Formula, Symmetry, System, Method, Remark, Result
Ti3Cu2O, P4132, -, BEEF-vdW, -, density of states within about 0.4 eV of the Fermi level 0.981 states/eV per atom
Ga₃In₄P₃As₄, Cm, "Ti on the In site (next to 3 As and 1 P), 1 in every 12 substituted", r2SCAN meta-GGA, -, substitution energy -0.1 eV
dititanium trisulfide, P3̄1c, "neutral Ti self-interstitial, Ti-rich environment, 40 atoms per supercell", HSE06 hybrid DFT, doubtful: it includes the strain energy of another functional's geometry, formation energy -0.9 eV
(010) trivanadium tetrasulfide surface, C2/m, film 6.4 angstroms in thickness, r2SCAN meta-GGA, not the ground state, electron affinity 4.8 eV
ordered ScAs₀.₅Sb₀.₅, P4/mmm, -, HISS, -, volume 23 Å³/atom
Zn₂AgBa, R3m, "neutral missing Zn atom (site 1 of 2), supercell of 32 atoms", GAM, -, density of states within about 0.4 eV of the Fermi level 0.615 states/eV per atom
ordered Na₀.₅Li₀.₅BeP, P3̄m1, -, DFT (PBEsol), -, hole mass (harmonic mean over directions) 0.448 m_e; shear modulus (Hill average) 42.81 GPa; Young's modulus (Hill average) 102.0 GPa; elastic constant C11 198.2 GPa; elastic constant C12 45.44 GPa
Ni₃Mg₂As, P6₃/mmc, "Ag on the Mg site, 1 in every 12 substituted", HSE06 hybrid DFT, -, substitution energy 1.0 eV
ordered Zr₀.₇₅Ti₀.₂₅Te₂, -, "As on the Te site (next to 1 Ti and 2 Zr) in a sheet, 1 in every 24 substituted", HSE06 hybrid DFT, doubtful: it includes the strain energy of another functional's geometry, substitution energy 0.8 eV
full-Heusler Co₂MnGe, -, "Zn on the Ge site, 1 in every 8 substituted", N12, doubtful: it includes the strain energy of another functional's geometry, substitution energy 1.0 eV
SnTiHfS₆, Cm, "sheet, 1-layer", HISS, -, electron affinity 5.5 eV
TiAg2Al, -, "(110) film, about 8 Å thick", DFT (PBEsol), -, work function 4.3 eV
(100) Zn₂Co₅Mn surface, I4/mmm, film 4.0 angstroms in thickness, DFT (PBEsol), -, work function 4.5 eV
Pt₃PdP₂Te₆, C2/m, -, optB88-vdW, doubtful: it includes the strain energy of another functional's geometry, energy of mixing from Pd2PTe3 and Pt2PTe3 in the P-3m1 structure 3.531 meV/atom
AlPd₃, I4/mcm, "Pb on the Al site, 1 in every 8 substituted", DFT (PBEsol), -, substitution energy 1.9 eV
AlNi₂, Pnma, -, EAM (force field), doubtful: it relaxed to a cell whose proportions differ from the given one's by over 8%, volume 13 Å³/atom
CaOCl, C2/m, "sheet, 2 layers", HISS, -, mean electron effective mass 0.77 m_e
cobalt digermanide, -, "(100) film, approximately 7 Å thick, with Ir on the outermost Co sites", DFT (PBEsol), -, mean distance to the nearest neighbour 2.432 Å; height between the outermost atoms 5.805 Å; distance from a replaced site to the nearest atom of the rest of the film 2.452 Å
NiAl₁₁Ca₈O₂₆, P4̄, -, HSE06 hybrid DFT, -, calculated widest gap near the Fermi level 3.872 eV; calculated gap between filled and empty levels 3.872 eV; largest spin moment on one atom 2.089 μB
CuCo₃LaC, P6/mmm, "Ge on the C site, 1 in every 6 substituted", HSE06 hybrid DFT, doubtful: it includes the strain energy of another functional's geometry, substitution energy 1.6 eV
Zr₄ScN₄, I4/m, -, r2SCAN+SOC, -, density of states within about 0.2 eV of the Fermi level 0.359 states/eV per atom
Zn₈AuMg₃, R3m, -, r2SCAN meta-GGA, -, density of states within about 0.4 eV of the Fermi level 0.234 states/eV per atom
ordered Ta₂NbMo₀.₅W₀.₅Co₂, Amm2, -, r2SCAN meta-GGA, -, formation energy -0.1 eV/atom
TlAlAu₂Ti₂, P4̄m2, -, RPA@r2SCAN, -, energy of mixing from TiAuAl and TiAuTl in the F-43m structure -0.799 meV/atom